DFT results

formula, space group, case, method, remark, result
SnHfO4, I41/a, -, PBE, doubtful, hole mass (harmonic mean over directions) 2.084 m_e
AlBN2, Pmm2, -, rev-vdW-DF2, -, hole mass (harmonic mean over directions) 1.625 m_e
GeSi2O6, C222, +3% uniaxial strain along [010], LAK, doubtful, hole mass (harmonic mean over directions) 3.073 m_e
YSc2Al2N5, R-3m, -, WC, -, hole mass (harmonic mean over directions) 0.442 m_e
SrPbTi2O6, I-42m, -, AM05, doubtful, hole mass (harmonic mean over directions) 1.046 m_e
Rb2LaLuS4, C2/m, -, r2SCAN, -, hole mass (harmonic mean over directions) 0.698 m_e
Al3PAs2, P3m1, on the lattice of Ga3PAs2, WC, -, hole mass (harmonic mean over directions) 0.265 m_e
TaSb2VO10, Amm2, +0.75% biaxial strain in the (010) plane, PBEsol, doubtful, hole mass (harmonic mean over directions) 2.348 m_e
In2Ga2S3Se, P3m1, -, revPBE+D3(BJ), -, hole mass (harmonic mean over directions) 0.424 m_e
YIn4N5, I4/m, +0.75% biaxial strain in the (001) plane, mBJ, -, hole mass (harmonic mean over directions) 0.643 m_e
Pb2HfZrO6, Fm-3m, on the lattice of Pb2HfTiO6, PBE, -, hole mass (harmonic mean over directions) 0.403 m_e
InGaAl2Sb4, Pm, "-1.5% uniaxial strain along [001], other dimensions held", PBEsol, doubtful: the gap is so narrow that the bands may be inverted, hole mass (harmonic mean over directions) 0.132 m_e
LaLuAl2O6, Fm-3m, -, PBE, -, hole mass (harmonic mean over directions) 0.790 m_e
ZrCl4, P2/c, -, LDA, doubtful, hole mass (harmonic mean over directions) 1.361 m_e
SnGe3O8, Immm, "+2.4% uniaxial strain along [010], other dimensions held", PBE+D3, -, hole mass (harmonic mean over directions) 1.374 m_e
B2TaNbO8, I-4m2, -1% uniaxial strain along [110], LDA, -, "hole mass (harmonic mean over directions) 1.838 m_e; energy relative to the unstrained cell 0.790 meV/atom; uniaxial stress, positive in tension -2.696 GPa"
BiSb3SeTe5, Cm, -, r²SCAN+D3(BJ), -, hole mass (harmonic mean over directions) 0.112 m_e
ZrSnS3Se, P3m1, -, GLLB-SC, -, hole mass (harmonic mean over directions) 0.386 m_e
Pb3Zr2TiO9, Amm2, -, PBE, -, hole mass (harmonic mean over directions) 0.524 m_e
PbGeBr4, C2/m, on the lattice of PbGeCl4, WC, doubtful, hole mass (harmonic mean over directions) 0.742 m_e
Sr2HfTiO6, P4/mmm, at 12 GPa, PBEsol, doubtful, hole mass (harmonic mean over directions) 1.165 m_e
Na6MnCl8, Fm-3m, -, PBEsol, doubtful, hole mass (harmonic mean over directions) 3.756 m_e
Zr2Co2PSb, R3m, -, PBE, doubtful, hole mass (harmonic mean over directions) 0.907 m_e
cubic BaZrO3, -, "-2.4% uniaxial strain along [110], other dimensions held", PBEsol, -, "hole mass (harmonic mean over directions) 1.152 m_e; energy relative to the unstrained cell 8.393 meV/atom; uniaxial stress, positive in tension -7.447 GPa"
cubic Ba2BiTaO6, Fm-3m, +3% uniaxial strain along [111], PBEsol, -, "hole mass (harmonic mean over directions) 0.364 m_e; energy relative to the unstrained cell 3.139 meV/atom; uniaxial stress, positive in tension 1.930 GPa"
CsCu2Br3, Cmcm, +1% uniaxial strain along [010], PBE+D3(BJ), -, hole mass (harmonic mean over directions) 1.988 m_e
CdMg2ZnS3Se, Cm, -, PBEsol+D3(BJ), -, hole mass (harmonic mean over directions) 0.485 m_e
Na2CO3, C2/m, +3% uniaxial strain along [001], PBE+D3, -, "hole mass (harmonic mean over directions) 2.829 m_e; energy relative to the unstrained cell 1.573 meV/atom; uniaxial stress, positive in tension 1.424 GPa"
Cu3AgBr4, P-43m, -, PBEsol, -, hole mass (harmonic mean over directions) 0.366 m_e; shear modulus (Hill average) 7.78 GPa; Young's modulus (Hill average) 22.17 GPa; elastic constant C11 56.04 GPa; elastic constant C12 45.98 GPa
Mo4SeS7, Cm, +1.5% biaxial strain in the (001) plane, GFN1-xTB (tight binding), doubtful: it relaxed to a cell whose proportions differ from the given one's by over 8%, "hole mass (harmonic mean over directions) 1.263 m_e; energy relative to the unstrained cell 2.312 meV/atom; mean in-plane stress, positive in tension 1.288 GPa"
cotunnite-type SnCl2, Pnma, +1.5% biaxial strain in the (100) plane, rev-vdW-DF2, -, "hole mass (harmonic mean over directions) 1.403 m_e; energy relative to the unstrained cell 0.944 meV/atom; mean in-plane stress, positive in tension 0.549 GPa"
Mg3Al2N4, C2/c, -1.2% uniaxial strain along [100], PBE, doubtful, hole mass (harmonic mean over directions) 0.727 m_e